- SiO2 (No. 20): LDA calculated E_gap 6.30 eV [measured: SiO2 (phase not stated): band gap 9.0 eV (300 K)]
- ordered Sn0.5Ge0.5S (No. 31): LDA calculated E_gap 0.73 eV
- Na3TaNb2O9 (No. 38): GGA-PBEsol electron band mass 0.45 m_0
- ordered CdS0.6Se0.4 (No. 160): LDA electron band mass 0.09 m_0
- HfVO4 (No. 4), (010)-plane biaxial strain: +3%: GGA-PBE cell volume per atom 11.8 Å³/atom
- Cu2ScAlO4 (No. 164): GW (G0W0 from PBE) calculated lowest direct bandgap 3.603 eV
- WPb2 (P6422): GGA-PBE density of states within about 0.2 eV of the Fermi energy 0.677 states/eV per atom
- cubic CdTe, in the unit cell of HgTe: HSE06+D3(BJ) calculated lowest direct bandgap 1.514 eV [measured: unstrained CdTe (sphalerite, F-43m): band gap 1.5 eV (at Γ)]
- MoSSe, sheet: GGA-PBEsol cell length a 3.202 Å, average nearest-neighbor distance 2.435 Å, geometric thickness (center to center of the outermost atoms) 3.224 Å, shortest S nearest-neighbour distance 2.397 Å, longest S bond length in the first coordination shell 2.397 Å
- CdHgZnS3 (No. 156), (0001)-plane biaxial strain: +2%: PBE+D3(BJ) strain energy per atom 5.485 meV atom⁻¹, average in-plane stress (σ_xx + σ_yy)/2 (tensile > 0) 1.911 GPa
- Ga3PAs2 (No. 44): GGA-PBEsol E_f -0.34 eV atom⁻¹
- Zr4ZnGeC2 (No. 187), ε_[11-20] = -1.2%, uniaxial: GGA-PBE cell volume per atom 16.8 Å³/atom